Calculated properties

- body-centered cubic Nb, diffusion of interstitial H, path: the lowest for long-range travel: DFT-PBEsol (remark: this method makes the host too soft in shear; an unconfirmed saddle; this method missed its lab check) strain derivative of the migration barrier for biaxial strain in the (110) plane (tensile positive), minimum over orientations -45 meV/%, strain derivative of the migration barrier for biaxial strain in the (110) plane (tensile positive), maximum over orientations 14 meV/%, (∂Em/∂ε)_min over orientations, uniaxial stress along [100], tension positive -31 meV/%, highest change in migration barrier per unit tensile strain over all orientations, uniaxial stress along [100] 15 meV/%